We ran B3LYP-D4/C-PCM on the first transition state in the aqueous cleavage of the Si-N bond of Si(CH3)(OH)2-NHSiH3 (a cluster model of SiCN) by water (3 further explicit waters, in pure water, associative path; at this point: Si-O forms and H transfer) and found that its Si-N distance (bond to the leaving group) is 1.999 Å, its magnitude of the imaginary frequency is 782 cm-1, its Si-O distance (forming bond) is 2.047 Å and its angle between the forming bond and the bond to the leaving group is 173 degrees.
When the sixth intermediate in the aqueous cleavage of the Si-N bond of Si(NH2)2F-NHSiH3 (a cluster model of silicon nitride) by water (helped by H3PO4) (3 further explicit waters, etchant at 1 mol/L, associative path; at this point: adduct) is calculated with B3LYP-D4/C-PCM, the Si-N distance (bond to the leaving group) is 1.825 Å.
We ran B3LYP-D4/C-PCM on the intermediate in the aqueous cleavage of the Si-N bond of SiH3-NHSiH3 (a cluster model of hydrogen-rich nitride or polysilazane) by water (helped by H3PO4) (3 further explicit waters, etchant at 1 mol/L, associative path; at this point: adduct) and found that its Si-N distance (bond to the leaving group) is 2.084 Å, its Si-O distance (new bond) is 1.877 Å and its angle between the new bond and the bond to the leaving group is 178 degrees.
When the first intermediate in the aqueous cleavage of the Si-N bond of Si(NH2)2F-NHSiH3 (a cluster model of silicon nitride) by H2F3⁻ (3 further explicit waters, etchant at 1 mol/L, associative path; at this point: adduct) is calculated with B3LYP-D4/C-PCM, the Si-N distance (bond to the leaving group) is 1.723 Å.
When the third transition state in the aqueous cleavage of the Si-N bond of Si(CH2SiH3)(OH)2-NHSiH3 (a cluster model of SiCN) by F⁻ (3 further explicit waters, etchant at 1 mol/L, associative path; at this point: Si-N breaks and H transfer) is calculated with B3LYP-D4/C-PCM, the Si-N distance (bond to the leaving group) is 2.322 Å and the magnitude of the imaginary frequency is 302 cm-1.
When the third intermediate in the aqueous cleavage of the Si-N bond of SiH(NH2)2-NHSiH3 (a cluster model of hydrogen-rich nitride or polysilazane) by HF (3 further explicit waters, etchant at 1 mol/L, associative path; at this point: adduct) is calculated with B3LYP-D4/C-PCM, the Si-N distance (bond to the leaving group) is 1.829 Å.
When gaseous Si(NMe2)3(OMe) is calculated with PBE0-D3(BJ), the Si-N distance (centre to ligand) is 1.715 Å, the Si-O distance (centre to ligand) is 1.649 Å, the intrinsic atomic orbital charge on the central Si is 1.57 e and the Bader charge on the central Si is 3.18 e.
We ran B3LYP-D4/C-PCM on the seventh transition state in the aqueous cleavage of the Si-N bond of Si(NHSiH3)F2-NHSiH3 (a cluster model of silicon nitride) by water (helped by H3PO4) (3 further explicit waters, etchant at 1 mol/L, associative path; at this point: H transfer) and found that its Si-N distance (bond to the leaving group) is 1.858 Å and its magnitude of the imaginary frequency is 1017 cm-1.
We ran B3LYP-D4/C-PCM on the second intermediate in the HF-assisted hydrolysis of the Si–N bond of SiF3-N(SiH3)2 (silicon nitride cluster model) in aqueous solution (3 further explicit waters, etchant at 1 mol/L, associative path; at this point: adduct) and found that its Si-N distance (bond to the leaving group) is 1.952 Å.
We ran B3LYP-D4/C-PCM on the third intermediate in the aqueous cleavage of the Si-N bond of Si(NH2)(OH)2-N(SiH3)2 (a cluster model of silicon nitride) by acid hydrolysis with H3O⁺ (3 further explicit waters, etchant at 1 mol/L, associative path; at this point: adduct) and found that its Si-N distance (bond to the leaving group) is 1.981 Å.
We ran ωB97X-D3(BJ) on the transition state of the gas-phase ligand exchange Si(CH3)3(N(CH3)2) + SiH2Cl2 → SiCl(CH3)3 + SiH2ClN(CH3)2 (along the singlet reaction coordinate) and found that its Si-N distance (breaking bond) is 2.07 Å, its Si-N Mayer bond order (breaking bond) is 0.60, its Si-Cl distance (breaking bond) is 2.44 Å, its Si-Cl Mayer bond order (breaking bond) is 0.48, its Si-Cl distance (forming bond) is 2.41 Å and its Si-Cl Mayer bond order (forming bond) is 0.58.
When the third transition state in the aqueous cleavage of the Si-N bond of SiCl(OH)2-NHSiH3 (a cluster model of nitride with leftover Cl) by acid hydrolysis with H3O⁺ (3 further explicit waters, etchant at 1 mol/L, associative path; at this point: Si-N breaks) is calculated with B3LYP-D4/C-PCM, the Si-N distance (bond to the leaving group) is 2.666 Å and the magnitude of the imaginary frequency is 114 cm-1.
We ran B3LYP-D4/C-PCM on the first reaction intermediate formed when the OH⁻ ion cleaves the Si-N bond of Si(NH2)3-N(CH3)SiH3 (a model cluster for SiCN) in aqueous solution (3 further explicit waters, etchant at 1 mol/L, associative path; at this point: adduct) and found that its Si-N distance (bond to the leaving group) is 1.782 Å, its Si-O distance (new bond) is 1.869 Å and its angle between the new bond and the bond to the leaving group is 86 degrees.
We ran B3LYP-D4/C-PCM on TS2 of aqueous Si-N scission by NH2O⁻ (silicon nitride modeled as the cluster Si(OH)3-N(SiH3)2) (3 further explicit waters, etchant at 1 mol/L, associative path; at this point: Si-N breaks) and found that its Si-N distance (bond to the leaving group) is 2.387 Å and its magnitude of the imaginary frequency is 180 cm-1.
We ran B3LYP-D4/C-PCM on Si(NH2)2F-NHSiH3 (silicon nitride cluster model) + HF2⁻ in water at the first intermediate of Si-N cleavage (6 further explicit waters, etchant at 1 mol/L, associative path; at this point: adduct) and found that its Si-N distance (bond to the leaving group) is 1.724 Å.
We ran B3LYP-D4/C-PCM on the second intermediate in the aqueous cleavage of the Si-N bond of Si(NHSiH3)2(OH)-NHSiH3 (a cluster model of silicon nitride) by water (helped by NH3) (3 further explicit waters, etchant at 1 mol/L, associative path; at this point: adduct) and found that its Si-N distance (bond to the leaving group) is 1.777 Å.
When the eighth transition state in the aqueous cleavage of the Si-N bond of Si(NH2)3-NHSi(CH3)3 (a cluster model of SiCN) by H3PO4 (3 further explicit waters, etchant at 1 mol/L, associative path; at this point: H transfer) is calculated with B3LYP-D4/C-PCM, the Si-N distance (bond to the leaving group) is 1.997 Å and the magnitude of the imaginary frequency is 216 cm-1.
When the third transition state in the aqueous cleavage of the Si-N bond of Si(NH2)3-NHCH3 (a cluster model of SiCN) by F⁻ (3 further explicit waters, etchant at 1 mol/L, associative path; at this point: Si-N breaks) is calculated with B3LYP-D4/C-PCM, the Si-N distance (bond to the leaving group) is 3.074 Å and the magnitude of the imaginary frequency is 60 cm-1.
When TS2 for Si–N bond cleavage in Si(CH3)(NH2)2-NHSiH3 (SiCN cluster model) by aqueous OH⁻ (3 further explicit waters, etchant at 1 mol/L, associative path; at this point: Si-N breaks and H transfer) is calculated with B3LYP-D4/C-PCM, the Si-N distance (bond to the leaving group) is 2.057 Å and the magnitude of the imaginary frequency is 1077 cm-1.
We ran B3LYP-D4/C-PCM on the first intermediate in the aqueous cleavage of the Si-N bond of Si(OSiH3)2(OH)-NHSiH3 (a cluster model of silicon oxynitride) by water (3 further explicit waters, in pure water, associative path; at this point: adduct) and found that its Si-N distance (bond to the leaving group) is 1.738 Å.
We ran B3LYP-D4/C-PCM on the third transition state in the aqueous cleavage of the Si-N bond of Si(NH2)2F-NHSiH3 (a cluster model of silicon nitride) by HF2⁻ with NH4⁺ (3 further explicit waters, etchant at 1 mol/L, its parts already together, associative path; at this point: Si-F forms) and found that its Si-N distance (bond to the leaving group) is 1.715 Å, its magnitude of the imaginary frequency is 96 cm-1, its Si-F distance (forming bond) is 2.657 Å and its angle between the forming bond and the bond to the leaving group is 177 degrees.
We ran B3LYP-D4/C-PCM on the first transition state in the aqueous cleavage of the Si-N bond of Si(NH2)2-NH in the ring Si(NH2)2NH(SiH2NH)2 (a cluster model of silicon nitride) by F⁻ (3 further explicit waters, etchant at 1 mol/L, associative path; at this point: Si-F forms) and found that its Si-N distance (bond to the leaving group) is 1.788 Å, its magnitude of the imaginary frequency is 121 cm-1, its Si-F distance (forming bond) is 2.205 Å and its angle between the forming bond and the bond to the leaving group is 179 degrees.
When the fifth transition state in the aqueous cleavage of the Si-N bond of Si(NH2)F2-NHSiH3 (a cluster model of silicon nitride) by acid hydrolysis with H3O⁺ (3 further explicit waters, etchant at 1 mol/L, associative path; at this point: Si-N breaks and H transfer) is calculated with B3LYP-D4/C-PCM, the Si-N distance (bond to the leaving group) is 3.060 Å and the magnitude of the imaginary frequency is 101 cm-1.
We ran B3LYP-D4/C-PCM on the fifth transition state in the aqueous cleavage of the Si-N bond of Si(CH3)(NH2)2-NHSiH3 (a cluster model of SiCN) by HF (3 further explicit waters, etchant at 1 mol/L, associative path; at this point: H transfer) and found that its Si-N distance (bond to the leaving group) is 1.943 Å and its magnitude of the imaginary frequency is 992 cm-1.
We ran B3LYP-D4/C-PCM on the second transition state in the aqueous cleavage of the Si-N bond of Si(NH2)2F-NHSiH3 (a cluster model of silicon nitride) by two HF (3 further explicit waters, etchant at 1 mol/L, its parts already together, associative path; at this point: H transfer) and found that its Si-N distance (bond to the leaving group) is 1.711 Å and its magnitude of the imaginary frequency is 590 cm-1.
We ran B3LYP-D4/C-PCM on water-solvated Si(OH)2F-NHSiH3 (initial state, bond at the dash not yet attacked) and found that its Si-N distance (bond to the leaving group) is 1.689 Å.
When the seventh transition state in the aqueous cleavage of the Si-N bond of Si(NH2)2F-NHSiH3 (a cluster model of silicon nitride) by water (helped by HF) (3 further explicit waters, etchant at 1 mol/L, associative path; at this point: Si-N breaks) is calculated with B3LYP-D4/C-PCM, the Si-N distance (bond to the leaving group) is 2.812 Å and the magnitude of the imaginary frequency is 65 cm-1.
We ran B3LYP-D4/C-PCM on the reaction intermediate for cleavage of the Si–N bond in Si(NH2)3-N(CH3)2 (SiCN cluster model) by H3PO4 in aqueous solution (3 further explicit waters, etchant at 1 mol/L, associative path; at this point: adduct) and found that its Si-N distance (bond to the leaving group) is 2.009 Å, its Si-O distance (new bond) is 1.671 Å and its angle between the new bond and the bond to the leaving group is 87 degrees.
We ran B3LYP-D4/C-PCM on transition state 1 of the Si(NHSiH3)F2-NHSiH3 + OH⁻ reaction in water (Si-N cleavage, silicon nitride cluster model) (3 further explicit waters, etchant at 1 mol/L, associative path; at this point: Si-O forms and H transfer) and found that its Si-N distance (bond to the leaving group) is 1.696 Å, its magnitude of the imaginary frequency is 53 cm-1, its Si-O distance (forming bond) is 2.628 Å and its angle between the forming bond and the bond to the leaving group is 79 degrees.
When the first intermediate of the wet-etch step in which aqueous HF breaks the Si-N bond of the silicon nitride cluster Si(NH2)(OH)2-N(SiH3)2 (3 further explicit waters, etchant at 1 mol/L, associative path; at this point: adduct) is calculated with B3LYP-D4/C-PCM, the Si-N distance (bond to the leaving group) is 1.758 Å, the Si-F distance (new bond) is 1.712 Å and the angle between the new bond and the bond to the leaving group is 96 degrees.
We ran B3LYP-D4/C-PCM on the third intermediate in the aqueous cleavage of the Si-N bond of Si(OSiH3)2(NH2)-NHSiH3 (a cluster model of silicon oxynitride) by HF with H3O⁺ (3 further explicit waters, etchant at 1 mol/L, its parts already together, associative path; at this point: adduct) and found that its Si-N distance (bond to the leaving group) is 1.938 Å, its Si-F distance (new bond) is 1.692 Å and its angle between the new bond and the bond to the leaving group is 89 degrees.
We ran B3LYP-D4/C-PCM on water-solvated Si(NH2)(OH)2-N(SiH3)2 (initial state, bond at the dash not yet attacked) and found that its Si-N distance (bond to the leaving group) is 1.724 Å.